| Formula | Symmetry | Method | Result |
|---|---|---|---|
| La2SbI2 | R-3m, rhombohedral | rev-vdW-DF2 | crystallographic density D_x 5.61 g/cc; energy above the lowest-energy combination of other phases -28 meV/atom; total DOS at the Fermi energy 0.41 per eV per atom |
| Zn2GaSe3Cl | P1, triclinic | DFT (LDA) | ΔE_f -0.75 eV atom⁻¹ |